We ran r²SCAN+rVV10 on SrGe₃Br₆ in Cc, no. 9 and found that its V/N is 32.2 Å³ per atom.

When Na₄SI₂ in I4/mmm, no. 139 is calculated with HSEsol, the computed E_gap is 3.75 eV.

When Rb₃Cr₄F₁₂ in P1, no. 1 is calculated with r²SCAN+U, the heat of formation is -2.90 eV atom⁻¹.

When CsScO₂ in Fd3̄m, no. 227 is calculated with r2SCAN, the total magnetic moment per atom is 0.00 μB per atom.

We ran PBE on FeCoSi in P3̄m1, no. 164 and found that its heat of formation is -0.40 eV atom⁻¹.

When NaTl₂VO₄ in P2₁/m, no. 11 is calculated with r²SCAN+rVV10, the ρ is 6.74 g cm⁻³, the energy above the convex hull of competing phases is -5 meV/atom and the cohesive energy (E_coh) is 4.69 eV atom⁻¹.

When RaBe2SeBr4 in P-421m is calculated with r²SCAN+rVV10, the V/N is 27.3 Å³ per atom.

We ran r2SCAN on Cs₂Cu₂F₉ in P4/mmm, no. 123 and found that its computed minimum direct band gap is 1.25 eV.

When LaZr₂S₄ in P2/m, no. 10 is calculated with r2SCAN, the total magnetic moment per atom is 0.00 μB per atom.

We ran r2SCAN on NaTiNSe in Pmmn and found that its total magnetic moment per atom is 0.00 μB per atom.

When Ti₂AuC MAX phase is calculated with r2SCAN, the V/N is 13.8 Å³ per atom.

We ran r2SCAN on CaAu5Si in P4/mmm and found that its total magnetic moment per atom is 0.00 μB per atom.

When Ca₂As in I4/mmm, no. 139 is calculated with r²SCAN+rVV10, the V/N is 26.9 Å³ per atom.

We ran PBE on Cs₄TlIBr₄ in P1̄, no. 2 and found that its total magnetic moment per atom is 0.00 μB per atom.

We ran r²SCAN+rVV10 on LiCuTe in F4̄3m, no. 216 and found that its V/N is 19.7 Å³ per atom.

We ran PBE on SrZnB₂O₅ in C2, no. 5 and found that its V/N is 12.4 Å³ per atom.

When Ca₂Pt₂Ge in C2/c, no. 15 is calculated with r2SCAN, the shear elastic modulus is 38 GPa and the Young modulus is 99 GPa.

We ran r²SCAN+rVV10 on CsTl2VO4 in P21/m and found that its computed minimum direct band gap is 3.55 eV.

When LiUOsO₆ in P312, no. 149 is calculated with r2SCAN, the computed E_gap is 0.87 eV.

When Ba₂NiRhO₆ in Fm3̄m, no. 225 is calculated with r²SCAN+U, the ρ is 6.84 g cm⁻³ and the energy above the convex hull of competing phases is 17 meV/atom.

We ran PBE on BaMg₂N₂ in P3̄m1, no. 164 and found that its V/N is 16.0 Å³ per atom.

We ran r²SCAN+rVV10 on BaReO₃Cl₃ in P2₁, no. 4 and found that its V/N is 21.8 Å³ per atom.

We ran r²SCAN+rVV10 on NaTlCl₂ in Cmcm, no. 63 and found that its ρ is 4.69 g cm⁻³ and its cohesive energy (E_coh) is 3.16 eV atom⁻¹.

We ran r²SCAN+rVV10 on BiCd₃I₃ in R3m, no. 160 and found that its V/N is 38.8 Å³ per atom.